Simulation summary

Task: estimate the DFT (PBEsol) result for a neutral N antisite on the C site in Hf2CN in R-3m, rhombohedral (supercell size: 52 atoms).
Answer: mean outward relaxation of the nearest neighbours around the defect 0.015 Å and maximum displacement of a host atom from its unrelaxed position 0.016 Å